one K atom on free-standing graphene with a divacancy rebuilt as three pentagons and three heptagons, at the transition state for passing through by r2SCAN+rVV10 → normal distance to the central plane of the 2D layer 0.05 Å, K Bader charge 0.77 e, Hirshfeld atomic spin moment, K 0.03 Bohr magnetons, total magnetic moment 1 Bohr magnetons, shortest K-C distance 2.24 Å, E_def of the sheet 10.65 eV
Rh adatom on suspended graphene with a 5-7 tilt grain boundary (misorientation angle 21.8°), activated state for permeation through the membrane by r2SCAN+rVV10 → normal distance to the central plane of the 2D layer 0.01 Å, Rh Bader charge 0.60 e, Hirshfeld atomic spin moment, Rh 0.34 Bohr magnetons, total magnetic moment 1 Bohr magnetons, shortest Rh-C distance 1.83 Å, E_def of the sheet 10.14 eV
one Al atom on free-standing pristine monolayer MoS2 in the 1H phase, under 2% biaxial tension, activated state for permeation through the membrane by r2SCAN+rVV10 → normal distance to the central plane of the 2D layer 0.95 Å, Al Bader charge 2.30 e, Hirshfeld atomic spin moment, Al 0.05 Bohr magnetons, total magnetic moment 1 Bohr magnetons, shortest Al-S distance 2.10 Å, shortest Al-Mo distance 2.44 Å
single W adatom on free-standing pristine monolayer h-BN under 6% biaxial tensile strain, activated state for permeation through the membrane by r2SCAN+rVV10 → normal distance to the central plane of the 2D layer 0.24 Å, W Bader charge 1.17 e, Hirshfeld atomic spin moment, W 0.10 Bohr magnetons, total magnetic moment 0 Bohr magnetons, shortest W-N distance 1.95 Å, shortest W-B distance 2.00 Å
single Sr atom on free-standing monolayer 1H-WS2 with a single W vacancy, activated state for permeation through the membrane by r2SCAN+rVV10 → normal distance to the central plane of the 2D layer 1.91 Å, Sr Bader charge 1.49 e, Hirshfeld atomic spin moment, Sr 0.00 Bohr magnetons, total magnetic moment 0 Bohr magnetons, shortest Sr-S distance 2.59 Å, shortest Sr-W distance 3.75 Å
one Ti atom on free-standing monolayer 1H-MoS2 with two neighbouring empty S columns, at the transition state for passing through by r2SCAN+rVV10 → normal distance to the central plane of the 2D layer 0.56 Å, Ti Bader charge 1.29 e, Hirshfeld atomic spin moment, Ti 0.00 Bohr magnetons, total magnetic moment 0 Bohr magnetons, shortest Ti-S distance 2.38 Å, shortest Ti-Mo distance 2.46 Å
single Sr atom on defective monolayer h-BN (divacancy, free-standing), activated state for permeation through the membrane by r2SCAN+rVV10 → normal distance to the central plane of the 2D layer 0.00 Å, Sr Bader charge 1.44 e, Hirshfeld atomic spin moment, Sr 0.00 Bohr magnetons, total magnetic moment 0 Bohr magnetons, shortest Sr-N distance 2.18 Å, shortest Sr-B distance 2.50 Å
one Ir atom on free-standing pristine monolayer WSe2 in the 1H phase, under 6% biaxial tension, activated state for permeation through the membrane by r2SCAN+rVV10 → normal distance to the central plane of the 2D layer 0.63 Å, Ir Bader charge -0.30 e, Hirshfeld atomic spin moment, Ir 0.04 Bohr magnetons, total magnetic moment 1 Bohr magnetons, shortest Ir-W distance 2.38 Å, shortest Ir-Se distance 2.47 Å
lone Sc atom on free-standing graphene with a 4-vacancy cluster comprising one C site and its three adjacent sites, activated state for permeation through the membrane by r2SCAN+rVV10 → normal distance to the central plane of the 2D layer 0.67 Å, Sc Bader charge 1.49 e, Hirshfeld atomic spin moment, Sc 0.79 Bohr magnetons, total magnetic moment 1 Bohr magnetons, shortest Sc-C distance 2.30 Å, E_def of the sheet 0.42 eV
single Ca adatom on a free-standing pristine InSe monolayer, at its most stable site by r2SCAN+rVV10 → normal distance to the central plane of the 2D layer 1.57 Å, Ca Bader charge 1.43 e, Hirshfeld atomic spin moment, Ca 0.00 Bohr magnetons, total magnetic moment 0 Bohr magnetons, shortest Ca-Se distance 2.81 Å, shortest Ca-In distance 3.02 Å
single Cu adatom on suspended graphene with one C vacancy, biaxially stretched by 6%, activated state for permeation through the membrane by r2SCAN+rVV10 → normal distance to the central plane of the 2D layer 0.00 Å, Cu Bader charge 0.65 e, Hirshfeld atomic spin moment, Cu 0.76 Bohr magnetons, total magnetic moment 3 Bohr magnetons, shortest Cu-C distance 1.82 Å, E_def of the sheet 0.18 eV
V single atom on free-standing 1L h-BN with a four-atom vacancy cluster (one N plus three neighbours) whose 6 rim atoms are substituted by O, at its adsorption site by r2SCAN+rVV10 (remark: this method missed its lab check) → normal distance to the central plane of the 2D layer 1.66 Å
single Cr atom on freestanding pristine monolayer NbS2 in the 1H phase, activated state for permeation through the membrane by rev-vdW-DF2 → normal distance to the central plane of the 2D layer 0.00 Å, Cr Bader charge 0.87 e, shortest Cr-S distance 2.21 Å, shortest Cr-Nb distance 2.58 Å, E_def of the sheet 4.00 eV
single Y atom on free-standing monolayer 1H-MoS2 with a single Mo vacancy, activated state for permeation through the membrane by r2SCAN+rVV10 → normal distance to the central plane of the 2D layer 2.24 Å, Y Bader charge 1.93 e, Hirshfeld atomic spin moment, Y 0.05 Bohr magnetons, total magnetic moment 3 Bohr magnetons, shortest Y-S distance 2.46 Å, E_def of the sheet 1.36 eV
single Co adatom on a free-standing pristine 1T-ZrS2 monolayer, at its adsorption site by r2SCAN+rVV10 (remark: this method missed its lab check) → normal distance to the central plane of the 2D layer 1.97 Å
one aluminum atom on an unsupported 1H-WSe2 monolayer with two neighbouring columns of selenium removed, at its adsorption site by r2SCAN+rVV10 (remark: this method missed its lab check) → normal distance to the central plane of the 2D layer 1.93 Å
one Ga atom on free-standing pristine monolayer InSe, at the transition state for passing through by r2SCAN+rVV10 → normal distance to the central plane of the 2D layer 0.07 Å, Ga Bader charge 0.09 e, Hirshfeld atomic spin moment, Ga 0.14 Bohr magnetons, total magnetic moment 1 Bohr magnetons, shortest Ga-In distance 2.65 Å, E_def of the sheet 2.09 eV
one Ag atom on free-standing pristine monolayer MoS2 in the 1H phase, under 2% biaxial tension, activated state for permeation through the membrane by r2SCAN+rVV10 → normal distance to the central plane of the 2D layer 0.00 Å, Ag Bader charge 0.21 e, Hirshfeld atomic spin moment, Ag 0.04 Bohr magnetons, total magnetic moment 1 Bohr magnetons, shortest Ag-S distance 2.40 Å, shortest Ag-Mo distance 2.49 Å
single yttrium atom on free-standing graphene with a triple vacancy, at its adsorption site by r2SCAN+rVV10 (remark: this method missed its lab check) → normal distance to the central plane of the 2D layer 0.99 Å
one Ti atom on free-standing pristine monolayer 1T-HfS2, at the transition state for passing through by r2SCAN+rVV10 → normal distance to the central plane of the 2D layer 0.53 Å, Ti Bader charge 1.36 e, Hirshfeld atomic spin moment, Ti 0.14 Bohr magnetons, total magnetic moment 0 Bohr magnetons, shortest Ti-S distance 2.35 Å, shortest Ti-Hf distance 2.66 Å
Pb adatom on a free-standing 1H-WS2 monolayer with a V_S2 column vacancy (top and bottom S of the same column missing), at its adsorption site by r2SCAN+rVV10 (remark: this method missed its lab check) → normal distance to the central plane of the 2D layer 2.55 Å
Cr adatom on a free-standing 1H-WS2 monolayer with a V_S2 column vacancy (top and bottom S of the same column missing), at its adsorption site by r2SCAN+rVV10 (remark: this method missed its lab check) → normal distance to the central plane of the 2D layer 2.18 Å
one Cr atom on free-standing monolayer 1H-MoSe2 with two neighbouring empty Se columns, at the transition state for passing through by r2SCAN+rVV10 → normal distance to the central plane of the 2D layer 1.27 Å, Cr Bader charge 0.73 e, Hirshfeld atomic spin moment, Cr 3.12 Bohr magnetons, total magnetic moment 0 Bohr magnetons, shortest Cr-Mo distance 2.44 Å, shortest Cr-Se distance 2.50 Å
isolated antimony atom on a free-standing hexagonal BN monolayer with a quadruple vacancy, formed by removing one B atom and the three atoms bonded to it, at its adsorption site by r2SCAN+rVV10 (remark: this method missed its lab check) → normal distance to the central plane of the 2D layer 1.82 Å
single Au adatom on a free-standing pristine 1T-SnS2 monolayer, activated state for permeation through the membrane by r2SCAN+rVV10 → normal distance to the central plane of the 2D layer 0.11 Å, Au Bader charge -0.06 e, shortest Au-S distance 2.35 Å, shortest Au-Sn distance 2.57 Å, E_def of the sheet 3.31 eV
Pd single atom + V_S(top) + V_S(bottom), nearest pair, in free-standing 1T-PtS2 monolayer, at its adsorption site by r2SCAN+rVV10 (remark: this method missed its lab check) → normal distance to the central plane of the 2D layer 1.56 Å
one Ru atom on free-standing graphene with a trivacancy, where it lands by r2SCAN+rVV10 (remark: this method missed its lab check) → normal distance to the central plane of the 2D layer 0.36 Å
single Li atom on suspended monolayer h-BN with a six-atom nanopore (one ring missing), 6 rim atoms each saturated by one H, activated state for permeation through the membrane by r2SCAN+rVV10 → normal distance to the central plane of the 2D layer 0.11 Å, Li Bader charge 0.82 e, Hirshfeld atomic spin moment, Li 0.23 Bohr magnetons, total magnetic moment 1 Bohr magnetons, shortest Li-H distance 1.72 Å, shortest Li-B distance 2.36 Å
one Mo atom on free-standing pristine monolayer WSe2 in the 1H phase, under 4% biaxial tension, at its adsorption site by r2SCAN+rVV10 (remark: this method missed its lab check) → normal distance to the central plane of the 2D layer 3.00 Å
one K atom on free-standing monolayer 1H-NbS2 with two S vacancies, one in each face and as close as they can be, at the transition state for passing through by rev-vdW-DF2 → normal distance to the central plane of the 2D layer 0.00 Å, K Bader charge 0.69 e, Hirshfeld atomic spin moment, K 0.00 Bohr magnetons, total magnetic moment 0 Bohr magnetons, shortest K-S distance 2.84 Å, shortest K-Nb distance 3.00 Å
single Pt adatom on a free-standing pristine 1T-TiS2 monolayer, activated state for permeation through the membrane by r2SCAN+rVV10 → normal distance to the central plane of the 2D layer 0.01 Å, Pt Bader charge -0.30 e, Hirshfeld atomic spin moment, Pt 0.00 Bohr magnetons, total magnetic moment 0 Bohr magnetons, shortest Pt-S distance 2.26 Å, shortest Pt-Ti distance 2.38 Å
one In atom on free-standing graphene with a trivacancy, at the transition state for passing through by r2SCAN+rVV10 → normal distance to the central plane of the 2D layer 1.44 Å, In Bader charge 0.88 e, Hirshfeld atomic spin moment, In 0.56 Bohr magnetons, total magnetic moment 1 Bohr magnetons, shortest In-C distance 2.21 Å, E_def of the sheet 0.86 eV